| compound | symmetry | method | result |
|---|---|---|---|
| Ba6NiAg2 | P21/c | DFT (r2SCAN) | electrons per atom (filled shells, Ba 5p) 6.0; band centre from the Fermi level (filled shells, Ba 5p) -14.46 eV; electrons per atom (filled shells, Ni 3d) 9.2; band centre from the Fermi level (filled shells, Ni 3d) -1.61 eV; electrons per atom (filled shells, Ag 4d) 9.9; band centre from the Fermi level (filled shells, Ag 4d) -4.85 eV |
| Rh2CdIn | Fm-3m | DFT (r2SCAN) | electrons per atom (filled shells, In 5p) 2.3; band centre from the Fermi level (filled shells, In 5p) -3.40 eV |
| C10H12N2NiO6S2 | P-1 | r2SCAN+rVV10 | electrons per atom (filled shells, C 2p) 2.7; band centre from the valence band top (filled shells, C 2p) -5.55 eV; electrons per atom (filled shells, O 2p) 4.9; band centre from the valence band top (filled shells, O 2p) -4.19 eV; electrons per atom (filled shells, S 3p) 2.3; band centre from the valence band top (filled shells, S 3p) -5.35 eV |
| CaYIn2 | P4/mmm | DFT (r2SCAN) | electrons per atom (filled shells, Y 4d) 2.1; band centre from the Fermi level (filled shells, Y 4d) -1.99 eV; electrons per atom (filled shells, In 5s) 1.3; band centre from the Fermi level (filled shells, In 5s) -5.62 eV; electrons per atom (filled shells, In 5p) 2.5; band centre from the Fermi level (filled shells, In 5p) -1.91 eV |